First-principles data

ωB97M-V/SMD//B3LYP-D4 run on first intermediate in the aqueous cleavage of the Si-Si bond of Si(SiH3)3-SiH3 (a cluster model of silicon) by water (helped by NH3), 3 further explicit waters, etchant at 1 mol/L, associative path; at this point: adduct finished: Si-Si WBO (bond to leaving group) = 0.96, IAO net charge q(Si) of the central atom = 0.23 e, IAO charge on the leaving Si = 0.36 e, Wiberg index of the Si–O bond just formed = 0.36
ωB97M-V/SMD//B3LYP-D4 run on the first transition state in the aqueous cleavage of the Si-Si bond of Si(SiH3)(OH)2-SiH3 (a cluster model of silicon) by HF, 4 further explicit waters, etchant at 1 mol/L, associative path; at this point: Si-F forms finished: Si-Si WBO (bond to leaving group) = 0.94, IAO net charge q(Si) of the central atom = 1.08 e, IAO charge on the leaving Si = 0.36 e, Wiberg bond index (WBI) for the incipient Si–F bond = 0.13
ωB97M-V/SMD//B3LYP-D4 run on first intermediate in the aqueous cleavage of the Si-Si bond of SiH(OSiH3)(SiH3)-SiH3 (a cluster model of silicon's native oxide) by NH2O⁻, 3 further explicit waters, etchant at 1 mol/L, associative path; at this point: adduct finished: Si-Si WBO (bond to leaving group) = 0.94, IAO net charge q(Si) of the central atom = 0.71 e, IAO charge on the leaving Si = 0.31 e
ωB97M-V/SMD//B3LYP-D4 run on earliest first-order saddle point in the aqueous OH⁻ cleavage of the Si-Si linkage of Si(SiH3)(OH)2-SiH3, a cluster representing silicon, 6 further explicit waters, etchant at 1 mol/L, associative path; at this point: Si-O forms and 2 H transfers finished: Si-Si WBO (bond to leaving group) = 0.93, IAO net charge q(Si) of the central atom = 1.06 e, IAO charge on the leaving Si = 0.33 e, Wiberg bond index (WBI) for the incipient Si–O bond = 0.10
ωB97M-V/SMD//B3LYP-D4 run on first intermediate in the aqueous cleavage of the Si-Si bond of SiH2(OH)-SiH3 (a cluster model of silicon) by water (helped by NH3), 3 further explicit waters, etchant at 1 mol/L, associative path; at this point: adduct finished: Si-Si WBO (bond to leaving group) = 0.93, IAO net charge q(Si) of the central atom = 0.88 e, IAO charge on the leaving Si = 0.28 e
ωB97M-V/SMD//B3LYP-D4 run on intermediate 2 of the F⁻-induced Si-Si bond cleavage of SiF3-SiH2SiH3, a cluster model of silicon, in water, 3 further explicit waters, etchant at 1 mol/L, associative path; at this point: adduct finished: Si-Si WBO (bond to leaving group) = 0.81, IAO net charge q(Si) of the central atom = 1.70 e, IAO charge on the leaving Si = 0.04 e, Wiberg index of the Si–O bond just formed = 0.34
ωB97M-V/SMD//B3LYP-D4 run on TS1 for F⁻-induced cleavage of the Si-Si bond of the Si cluster model Si(OH)3-SiH(SiH3)2 in water, 3 further explicit waters, etchant at 1 mol/L, associative path; at this point: Si-F forms finished: Si-Si WBO (bond to leaving group) = 0.85, IAO net charge q(Si) of the central atom = 1.57 e, IAO charge on the leaving Si = -0.09 e, Wiberg bond index (WBI) for the incipient Si–F bond = 0.21
ωB97M-V/SMD//B3LYP-D4 run on second transition state in the aqueous oxidation of the Si-Si bond of Si(OH)3-Si(OH)3 (a cluster model of silicon) by peracetic acid, 3 further explicit waters, etchant at 1 mol/L, multistep oxidation; at this point: Si-O forms, Si-Si breaks, O-O breaks and H transfer finished: Si-Si WBO (bond to leaving group) = 0.66, IAO net charge q(Si) of the central atom = 1.49 e, IAO charge on the leaving Si = 1.46 e
ωB97M-V/SMD//B3LYP-D4 run on second transition state in the aqueous cleavage of the Si-Si bond of SiH3-SiH3 (a cluster model of silicon) by OH⁻, 6 further explicit waters, etchant at 1 mol/L, associative path; at this point: Si-Si breaks finished: Si-Si WBO (bond to leaving group) = 0.38, IAO net charge q(Si) of the central atom = 0.87 e, IAO charge on the leaving Si = -0.16 e
ωB97M-V/SMD//B3LYP-D4 run on the first intermediate in the aqueous cleavage of the Si-Si bond of Si(OH)3-Si(SiH3)(GeH3)2 (a cluster model of SiGe) by HF2⁻, 3 further explicit waters, etchant at 1 mol/L, associative path; at this point: adduct finished: Si-Si WBO (bond to leaving group) = 0.82, IAO net charge q(Si) of the central atom = 1.61 e, IAO charge on the leaving Si = -0.20 e, Wiberg index of the Si–F bond just formed = 0.40
ωB97M-V/SMD//B3LYP-D4 run on intermediate in the aqueous cleavage of the Si-Si bond of SiH2F-SiH3 (a cluster model of silicon) by acid hydrolysis with H3O⁺, 3 further explicit waters, etchant at 1 mol/L, associative path; at this point: adduct finished: Si-Si WBO (bond to leaving group) = 0.97, IAO net charge q(Si) of the central atom = 0.90 e, IAO charge on the leaving Si = 0.35 e, Wiberg index of the Si–O bond just formed = 0.17
ωB97M-V/SMD//B3LYP-D4 run on transition state in the aqueous oxidation of the Si-Si bond of SiH2F-SiH3 (a cluster model of silicon) by H2O2 with HCl, 3 further explicit waters, etchant at 1 mol/L, its parts already together, one-step oxidation; at this point: 3 Si-O bonds form, Si-Si breaks, O-O breaks and 2 H transfers finished: Si-Si WBO (bond to leaving group) = 0.76, IAO net charge q(Si) of the central atom = 1.02 e, IAO charge on the leaving Si = 0.35 e
ωB97M-V/SMD//B3LYP-D4 run on the first intermediate in the aqueous cleavage of the Si-Si bond of SiH2F-SiH3 (a cluster model of silicon) by F⁻ with NH4⁺, 3 further explicit waters, etchant at 1 mol/L, its parts already together, associative path; at this point: adduct finished: Si-Si WBO (bond to leaving group) = 0.95, IAO net charge q(Si) of the central atom = 0.95 e, IAO charge on the leaving Si = 0.30 e
ωB97M-V/SMD//B3LYP-D4 run on first intermediate in the aqueous cleavage of the Si-Si bond of SiH(OSiH3)2-SiH3 (a cluster model of silicon's native oxide) by water (helped by NH3), 3 further explicit waters, etchant at 1 mol/L, associative path; at this point: adduct finished: Si-Si WBO (bond to leaving group) = 0.90, IAO net charge q(Si) of the central atom = 1.22 e, IAO charge on the leaving Si = 0.28 e
ωB97M-V/SMD//B3LYP-D4 run on the first intermediate in the aqueous cleavage of the Si-Si bond of Si(OH)3-SiH2CH3 (a cluster model of carbon-doped silicon) by F⁻, 3 further explicit waters, etchant at 1 mol/L, associative path; at this point: adduct finished: Si-Si WBO (bond to leaving group) = 0.86, IAO net charge q(Si) of the central atom = 1.54 e, IAO charge on the leaving Si = 0.50 e, Wiberg index of the Si–F bond just formed = 0.42
ωB97M-V/SMD//B3LYP-D4 run on the second intermediate in the aqueous cleavage of the Si-Si bond of SiH-Si at a corner of a ten-atom cage cut from silicon and capped with H, as on a (111) face (a cluster model of silicon) by OH⁻, 3 further explicit waters, etchant at 1 mol/L, associative path; at this point: with the bond broken and a new group on the center finished: Si-Si WBO (bond to leaving group) = 0.36, IAO net charge q(Si) of the central atom = 0.58 e, IAO charge on the leaving Si = -0.17 e, Wiberg index of the Si–O bond just formed = 0.56
ωB97M-V/SMD//B3LYP-D4 run on second transition state in the aqueous oxidation of the Si-Si bond of Si(OH)-Si at a corner of a ten-atom cage cut from silicon and capped with H, as on a (111) face (a cluster model of silicon) by H2O2 with HF, 3 further explicit waters, etchant at 1 mol/L, its parts already together, multistep oxidation; at this point: Si-O forms, Si-Si breaks, O-O breaks and 3 H transfers finished: Si-Si WBO (bond to leaving group) = 0.66, IAO net charge q(Si) of the central atom = 0.71 e, IAO charge on the leaving Si = 0.14 e
ωB97M-V/SMD//B3LYP-D4 run on the first transition state in the aqueous cleavage of the Si-Si bond of Si(OH)2-Si on an edge of a ten-atom cage cut from silicon and capped with H, as on a (100) face (a cluster model of silicon) by water (helped by NH3), 3 further explicit waters, etchant at 1 mol/L, associative path; at this point: Si-O forms and H transfer finished: Si-Si WBO (bond to leaving group) = 0.84, IAO net charge q(Si) of the central atom = 1.25 e, IAO charge on the leaving Si = -0.08 e, Wiberg bond index (WBI) for the incipient Si–O bond = 0.41
ωB97M-V/SMD//B3LYP-D4 run on second transition state in the aqueous cleavage of the Si-Si bond of SiHF2-SiH3 (a cluster model of silicon) by HF with H3O⁺, 3 further explicit waters, etchant at 1 mol/L, its parts already together, associative path; at this point: Si-Si breaks and H transfer finished: Si-Si WBO (bond to leaving group) = 0.33, IAO net charge q(Si) of the central atom = 1.72 e, IAO charge on the leaving Si = -0.13 e
ωB97M-V/SMD//B3LYP-D4 run on second transition state in the aqueous oxidation of the Si-Si bond of SiH(OH)-Si on an edge of a ten-atom cage cut from silicon and capped with H, as on a (100) face (a cluster model of silicon) by H2O2 with NH3, 3 further explicit waters, etchant at 1 mol/L, its parts already together, multistep oxidation; at this point: Si-O forms, Si-Si breaks, O-O breaks and H transfer finished: Si-Si WBO (bond to leaving group) = 0.67, IAO net charge q(Si) of the central atom = 0.92 e, IAO charge on the leaving Si = -0.05 e
ωB97M-V/SMD//B3LYP-D4 run on first transition state in the aqueous cleavage of the Si-Si bond of Si(OH)-Si at a corner of a ten-atom cage cut from silicon and capped with H, as on a (111) face (a cluster model of silicon) by HF with H3O⁺, 3 further explicit waters, etchant at 1 mol/L, its parts already together, associative path; at this point: Si-F forms and H transfer finished: Si-Si WBO (bond to leaving group) = 0.96, IAO net charge q(Si) of the central atom = 0.57 e, IAO charge on the leaving Si = 0.22 e, Wiberg bond index (WBI) for the incipient Si–F bond = 0.17
ωB97M-V/SMD//B3LYP-D4 run on transition state in the aqueous cleavage of the Si-Si bond of Si(SiH3)(OH)2-SiH3 (a cluster model of silicon) by water, no further explicit waters, etchant at 1 mol/L, direct path with no adduct; at this point: Si-O forms, Si-Si breaks and H transfer finished: Si-Si WBO (bond to leaving group) = 0.28, IAO net charge q(Si) of the central atom = 1.42 e, IAO charge on the leaving Si = -0.20 e, Wiberg bond index (WBI) for the incipient Si–O bond = 0.46
ωB97M-V/SMD//B3LYP-D4 run on first intermediate in the aqueous oxidation of the Si-Si bond of Si(OH)2-Si on an edge of a ten-atom cage cut from silicon and capped with H, as on a (100) face (a cluster model of silicon) by H2O2 with HCl, 3 further explicit waters, etchant at 1 mol/L, its parts already together, multistep oxidation; at this point: adduct finished: Si-Si WBO (bond to leaving group) = 0.89, IAO net charge q(Si) of the central atom = 1.08 e, IAO charge on the leaving Si = -0.01 e
ωB97M-V/SMD//B3LYP-D4 run on intermediate in the aqueous oxidation of the Si-Si bond of Si(OH)-Si at a corner of a ten-atom cage cut from silicon and capped with H, as on a (111) face (a cluster model of silicon) by peracetic acid with HF, 3 further explicit waters, etchant at 1 mol/L, its parts already together, multistep oxidation; at this point: adduct finished: Si-Si WBO (bond to leaving group) = 0.80, IAO net charge q(Si) of the central atom = 0.69 e, IAO charge on the leaving Si = 0.05 e
ωB97M-V/SMD//B3LYP-D4 run on first transition state in the aqueous cleavage of the Si-Si bond of Si(OH)-Si at a corner of a ten-atom cage cut from silicon and capped with H, as on a (111) face (a cluster model of silicon) by OH⁻, 3 further explicit waters, etchant at 1 mol/L, associative path; at this point: Si-O forms and H transfer finished: Si-Si WBO (bond to leaving group) = 0.94, IAO net charge q(Si) of the central atom = 0.63 e, IAO charge on the leaving Si = 0.19 e, Wiberg bond index (WBI) for the incipient Si–O bond = 0.15
ωB97M-V/SMD//B3LYP-D4 run on second intermediate in the aqueous cleavage of the Si-Si bond of SiF3-Si(SiH3)(GeH3)2 (a cluster model of SiGe) by F⁻, 3 further explicit waters, etchant at 1 mol/L, associative path; at this point: adduct finished: Si-Si WBO (bond to leaving group) = 0.74, IAO net charge q(Si) of the central atom = 1.75 e, IAO charge on the leaving Si = -0.20 e, Wiberg index of the Si–O bond just formed = 0.34
ωB97M-V/SMD//B3LYP-D4 run on first transition state in the aqueous cleavage of the Si-Si bond of SiHF-Si on an edge of a ten-atom cage cut from silicon and capped with H, as on a (100) face (a cluster model of silicon) by HF with H3O⁺, 3 further explicit waters, etchant at 1 mol/L, its parts already together, associative path; at this point: Si-F forms and H transfer finished: Si-Si WBO (bond to leaving group) = 0.96, IAO net charge q(Si) of the central atom = 0.75 e, IAO charge on the leaving Si = 0.01 e, Wiberg bond index (WBI) for the incipient Si–F bond = 0.21
ωB97M-V/SMD//B3LYP-D4 run on the second transition state in the aqueous cleavage of the Si-Si bond of SiH2(SiH3)-SiH3 (a cluster model of silicon) by OH⁻, 6 further explicit waters, etchant at 1 mol/L, associative path; at this point: Si-Si breaks finished: Si-Si WBO (bond to leaving group) = 0.40, IAO net charge q(Si) of the central atom = 0.70 e, IAO charge on the leaving Si = -0.11 e